Computed values

1. hexagonal MoSSe (P-6m2): PBE+D3(BJ) volume per atom 18.4 Å³ per atom
2. Fe2Au7Cu19 (P4mm): PBE a-axis lattice constant 3.772 Å, lattice parameter c 26.64 Å
3. In3AlGa2N6 (P31m), -3% uniaxial strain along [0001]: PBEsol average electron effective mass 0.10 m_0
4. γ-indium monoselenide, -3% strain applied along the [0001] axis: HSE06@PBE (remark: doubtful: a single step from semilocal orbitals may not be sound here) theoretical direct band gap 0.417 eV [measured: unstrained InSe (rhombohedral, R3m): smallest direct gap 1.35 eV]
5. In2GaAlO6 (P-6m2), -1.6% uniaxial strain along [0001]: PBE static εr 11.8
6. cubic sodium molybdate (Fd-3m), -0.5% strain applied along the [001] axis: PET-OMat-S (machine-learned potential) ΔE vs. the undeformed cell 0.082 meV atom⁻¹, uniaxial stress σ (positive in tension) -0.378 GPa
7. hexagonal Co3GeSi2Ti3 (P-62m): SevenNet-0 (machine-learned potential) ΔEf -0.78 eV/atom
8. cubic germanium tetrabromide (P-43m), (001) biaxial strain, ε∥ = +4.5%, ε⊥ = 0: r²SCAN+D3(BJ) ⟨dNN⟩ 2.282 Å, shortest Ge–neighbor distance in the first coordination shell 2.282 Å, longest Ge–X distance (X = first-shell neighbor) 2.282 Å
9. orthorhombic CdMgSSe (Pmm2): PET-MAD-S 1.6 (machine-learned potential) bulk elastic modulus 53 GPa
10. tetragonal Ca2Cl6CsRb (P4/mmm): PBE (remark: doubtful) direction-averaged hole mass mh (harmonic mean) 1.826 m_0
11. Ba3Ca (Pm-3m): PBEsol structural energy difference relative to the P63/mmc form 1.20 meV atom⁻¹
12. trigonal TaZr (P-3m1): PBEsol electronic density of states near the Fermi level (within about 0.2 eV) 1.499 states/eV per atom, average Fermi velocity 2.954 10⁵ m/s
13. trigonal SeSn2Te2Zn (P3m1): rSCAN (remark: doubtful: it includes the strain energy of another functional's geometry) ΔEf -0.30 eV/atom
14. tetragonal Co3Fe3Ga2Ir2 (P4mm): MACE-MPA-0 (machine-learned potential) VRH shear modulus G 88.78 GPa, isotropic Young's modulus in the Voigt–Reuss–Hill (VRH) scheme 232.9 GPa, C11 292.8 GPa, C12 163.1 GPa, C13 172.3 GPa, C33 257.0 GPa
15. cubic C3Sn5 (P-43m): PBEsol minimum optical phonon frequency ω_min at the Γ point (imaginary modes negative) 70.04 1/cm
16. In2AlP3 (P3m1): PBE direction-averaged hole mass mh (harmonic mean) 0.199 m_0
17. monoclinic Bi2In3N6Sc (C2): PET-MAD-S 1.6 (machine-learned potential) (remark: without LO-TO splitting) highest-frequency Γ mode without LO–TO splitting 532 1/cm
18. tetragonal BaCo2LaO6 (P4/mmm), opposite spins on successive (001) layers: PBEsol volume per atom 11.3 Å³ per atom
19. trigonal Al3AsP2 (P3m1): r²SCAN volume per atom 21.3 Å³ per atom
20. monoclinic Ga3In3P4Sb2 (Cm): PBEsol ΔEf -0.18 eV/atom
21. HfTiO4 (Pmc21): r²SCAN+D3(BJ)-ATM direction-averaged hole mass mh (harmonic mean) 3.739 m_0
22. FeCoNi (P3m1): r²SCAN+rVV10 electronic density of states near the Fermi level (within about 0.2 eV) 0.971 states/eV per atom, average Fermi velocity 3.002 10⁵ m/s, near-EF spin polarization -72.61 %, maximum local spin moment 2.765 μB
23. cubic MgPd3 (Pm-3m), constrained to the MgPb3 lattice: PET-OMat-S (machine-learned potential) C11 -10.71 GPa, C12 -15.07 GPa, C44 -3.65 GPa
24. SnGe2SiO8 (Pm), -1.5% uniaxial strain along [010]: rigid-ion Morse (force field) ΔE vs. the undeformed cell 2.588 meV atom⁻¹, uniaxial stress σ (positive in tension) -5.723 GPa
25. tetragonal In3STe2 (I4/mmm), pressurized to 3 GPa: PBEsol electronic density of states near the Fermi level (within about 0.2 eV) 0.413 states/eV per atom
26. monoclinic Pb7SSe3Te3 (Cm): r²SCAN a-axis lattice constant 14.09 Å, b-axis length 6.335 Å, lattice parameter c 9.985 Å, volumetric mass density 7.913 g/cm^3, ⟨dNN⟩ 3.039 Å, conventional unit-cell parameter β 98.30 °
27. cubic CaO6SrTiZr (F-43m): PBE (remark: doubtful) mean distance d_avg of the 6 nearest atoms from the Zr site 2.069 Å
28. hexagonal BSi2Ti6 (P-62m), biaxial ε∥ = +2%, (0001) plane: PBEsol electronic density of states near the Fermi level (within about 0.2 eV) 0.641 states/eV per atom
29. hexagonal Ir6NbW (P-6m2), -1% strain applied along the [0001] axis: PBEsol electronic density of states near the Fermi level (within about 0.2 eV) 0.432 states/eV per atom, ΔE vs. the undeformed cell 2.965 meV atom⁻¹, uniaxial stress σ (positive in tension) -6.325 GPa
30. 4H-silver (P63/mmc), biaxial ε∥ = -1.2%, (0001) plane: vdW-DF-cx electronic density of states near the Fermi level (within about 0.2 eV) 0.267 states/eV per atom, average Fermi velocity 13.99 10⁵ m/s, average of the two in-plane principal stresses (tension taken as positive) -2.763 GPa
31. orthorhombic Al4HfO10Ti (Amm2), (001) biaxial strain, ε∥ = +2.4%, ε⊥ = 0: LAK average electron effective mass 4.00 m_0
32. cubic PbHfO3 (Pm-3m): PBE (remark: doubtful) direction-averaged hole mass mh (harmonic mean) 1.680 m_0